Computed values

When A15 Nb3Ge (Pm-3n) (+3% uniaxial strain along [001], other dimensions held) is calculated with r²SCAN, the calculated band gap is 0.00 eV. Experimentally, unstrained Nb3Ge (A15, Pm-3n) has a band gap of 0 eV (a metal, no gap). When the scandium silver fluoride ScAgF₄ (P4/mmm) is calculated with GGA-PBEsol, the largest normal-mode wavenumber at the simulation cell's Brillouin-zone center is 478.5 1/cm. When lanthanum pyrosilicate (La₂Si₂O₇) (C2/m) is calculated with HSE, the electron effective mass is 0.58 m_e. We ran HSE06+D3(BJ) on Mo₂W₂S₇Se (P3m1) (-1.5% biaxial strain parallel to (0001)) and found that its calculated E_g (direct) is 2.082 eV, its ΔE vs. the undeformed cell is 8.094 meV atom⁻¹ and its average in-plane stress (tensile positive) is -5.231 GPa.